First-principles data

Calculations on Sr2(OH)2ICl in P3m1 with r2SCAN yield an effective hole mass parallel to the ab plane of 1.0 m₀.
Calculations on Nb$_4$RhPt$_3$ intermetallic in C2/m, monoclinic with r2SCAN yield a Nb–Nb nearest-neighbor distance of 2.79 angstrom, a Pt–Pt nearest-neighbor distance of 2.81 angstrom and a minimum Rh–Pt interatomic distance of 2.81 angstrom.
Calculations on Co3InSnS2 in R-3m with r2SCAN yield a DOS-weighted average of E − E$_F$ over occupied Sn 5s states of -7.77 eV, a n(Sn 5p) per atom summed over filled states of 2.5, a DOS-weighted average of E − E$_F$ over occupied Sn 5p states of -3.89 eV, a n(S 3p) per atom summed over filled states of 4.4 and a DOS-weighted average of E − E$_F$ over occupied S 3p states of -5.04 eV.
With r2SCAN, we obtain for MnNiAu intermetallic in Imm2, orthorhombic a n(Mn 3d) per atom summed over filled states of 5.6, a DOS-weighted average of E − E$_F$ over occupied Mn 3d states of -2.92 eV, a n(Ni 3d) per atom summed over filled states of 8.9, a DOS-weighted average of E − E$_F$ over occupied Ni 3d states of -1.68 eV, a n(Au 5d) per atom summed over filled states of 9.7 and a DOS-weighted average of E − E$_F$ over occupied Au 5d states of -5.11 eV.
Calculations on C$_2$H$_3$N$_5$O$_2$ in P2$_1$2$_1$2$_1$, orthorhombic with r2SCAN+rVV10 yield a theoretical E$_g$^dir of 4.02 eV.
Calculations on GdCu$_2$O$_4$ (gadolinium copper oxide) in C2/c, monoclinic with r2SCAN yield a hole effective mass along [010] of 3.8 m₀, a m$_h$ at 19° to the (100) plane normal of 6.1 m₀ and a m$_h$ at 19° to [001] of 12 m₀.
Calculations on Cs$_2$ZnSiS$_4$ in Fddd, orthorhombic with r2SCAN with spin–orbit coupling yield a valence-band spin splitting Δ$_v$ of 0.00 meV, a coefficient α of the SOC-induced valence-band spin splitting of 0.00 eV Å, a conduction-band spin splitting of 0.00 meV and a spin-splitting coefficient α for conduction electrons of 0.00 eV Å.
With r2SCAN, we obtain for CaRh$_2$IrGa$_4$ intermetallic in R$\bar{3}$m, rhombohedral a n(Ga 4p) per atom summed over filled states of 2.2 and a DOS-weighted average of E − E$_F$ over occupied Ga 4p states of -3.73 eV.
Calculations on Cu$_2$GeTeS$_2$ in Imm2, orthorhombic with r2SCAN yield an average Bader volume of Cu of 14.5 Å3, an average Bader volume of Ge of 16.4 Å3, an average Bader volume of Te of 32.5 Å3 and an average Bader volume of S of 23.6 Å3.
With r2SCAN, we obtain for Na2HgGeO4 in Pmn21 a n(Hg 5d) per atom summed over filled states of 9.9, a band center ε_5d − E$_{VBM}$ of occupied Hg states of -4.60 eV, a n(Ge 4s) per atom summed over filled states of 0.5, a band center ε_4s − E$_{VBM}$ of occupied Ge states of -6.22 eV, a n(Ge 4p) per atom summed over filled states of 1.0 and a band center ε_4p − E$_{VBM}$ of occupied Ge states of -3.15 eV.
With r2SCAN, we obtain for NiPd$_3$Sb$_8$ (nickel palladium antimonide) in R$\bar{3}$, rhombohedral a Drude plasma frequency of 2.77 eV, a root mean square (RMS) electron velocity on the Fermi surface of 4.68 ×10⁵ m/s, an interconnect figure of merit ρλ of 31.5 ×10⁻¹⁶ Ω m², a minimum plasma frequency of 2.72 eV, a maximum plasma frequency of 2.80 eV and a ρ × λ (best axis) of 30.9 ×10⁻¹⁶ Ω m².
Calculations on La$_4$Mg$_7$Ge$_6$ (lanthanum magnesium germanide) in C2/m, monoclinic with r2SCAN yield a volume magnetization μ$_{0M}$ of 0.028 T and a P(E$_F$) of 26 %.
With r2SCAN, we obtain for Sc$_3$N$_2$S in P$\bar{3}$m1, trigonal a CIE 1976 lightness of 48, a CIELAB a* of 14, a color parameter b* of -4 and a CIELAB chroma of 15.
With r2SCAN, we obtain for SrLaIn in Pnma an ε$_2$^inter(3 eV) of 9.2 and an ε$_2$^inter(5 eV) of 5.6.
With r2SCAN+rVV10, we obtain for Cd4GeSe6 in Cc an elastic stiffness constant C$_{44}$ of 17.8 GPa, an elastic stiffness constant C$_{55}$ of 17.1 GPa, an elastic stiffness constant C$_{66}$ of 18.1 GPa, an elastic stiffness constant C$_{15}$ of -0.5 GPa, an elastic stiffness constant C$_{25}$ of -0.9 GPa and an elastic stiffness constant C$_{35}$ of 2.1 GPa.
With r2SCAN, we obtain for CuAu3Al in Cmcm an elastic stiffness constant C$_{11}$ of 199 GPa, an elastic stiffness constant C$_{12}$ of 143 GPa, an elastic stiffness constant C$_{13}$ of 110 GPa, an elastic stiffness constant C$_{22}$ of 156 GPa, an elastic stiffness constant C$_{23}$ of 147 GPa and an elastic stiffness constant C$_{33}$ of 197 GPa.